Simulation summary

| compound | symmetry | system | method | remark | result |
|---|---|---|---|---|---|
| Ba4SnPbBi5 | Pm, #6 | - | HSE06 | - | density of states within about 0.4 eV of the Fermi level 0.378 states/eV per atom |
| SrAlSi2 | P-3m1, #164 | - | LDA | - | density of states within about 0.4 eV of the Fermi level 0.233 states/eV per atom |
| Sr3Au4Al2 | C2/m, #12 | Pt substitutional on Au (PtAu) (3-fold site), substituted fraction x = 1/12 | GGA-PBEsol | - | density of states within about 0.4 eV of the Fermi level 0.554 states/eV per atom |
| Hf3ZrC3N | Cm, #8 | - | r²SCAN | - | density of states within about 0.4 eV of the Fermi level 0.153 states/eV per atom |
| DyFe4Cu3O12 | Im-3, #204 | neutral vacancy on the Fe sublattice (VFe), 40-atom host supercell | HSE06 | doubtful: the run may have ended in a false, metastable or unconverged electronic or spin state | density of states within about 0.4 eV of the Fermi level 0.221 states/eV per atom; spin polarisation near the Fermi level -100 %; largest spin moment on one atom 5.204 μB |
| Nb2WCrC2 | P4mm, #99 | neutral vacancy on the C sublattice (VC) (next to 1 Cr and 5 Nb), 24-atom host supercell | GGA-PBEsol | - | density of states within about 0.4 eV of the Fermi level 0.514 states/eV per atom |
| PdCu3N | Pm-3m, #221 | Pt substitutional on Pd (PtPd), substituted fraction x = 1/8 | GGA-PBEsol | - | density of states within about 0.4 eV of the Fermi level 0.144 states/eV per atom |
| skutterudite LaRu4As12 | - | - | r2SCAN+SOC | - | density of states within about 0.4 eV of the Fermi level 0.424 states/eV per atom |